Simulation summary

* silicon (100) surface in the 2×1 reconstruction with one chlorine atom bonded to each dimer atom, surface Si atom (bonded to 3 Si, and to C of the adsorbate; 1.8 Å below the adsorbate-free surface's top heavy atom) beside reacted 3-hexyne (turned into C6H10Cl (with Cl from the slab, on Si)), at a coverage of 0.85/nm²: r2SCAN+rVV10 (remark: other products may be lower) shortest Si-Si bond distance 2.37 Å, maximum bond distance r_max(Si–Si) 2.43 Å, surface–adsorbate Si–C bond length 1.88 Å
* clean (001) face of TiSi2 in the C54 structure, surface Si atom (bonded to 2 Si and 3 Ti, and to O of the adsorbate; 0.1 Å above the adsorbate-free surface's top heavy atom) beside reacted N2O (split into N2 (on Ti) and O (on Si and Ti)), at a coverage of 0.64/nm²: r2SCAN+rVV10 (remark: the thin slab distorts; the surface is metastable, as it has a lower form; other products may be lower) shortest Si-Si bond distance 2.51 Å, maximum bond distance r_max(Si–Si) 2.55 Å, shortest Si–Ti bond length 2.65 Å, max. Si-Ti bond distance 2.85 Å, surface–adsorbate Si–O bond length 1.67 Å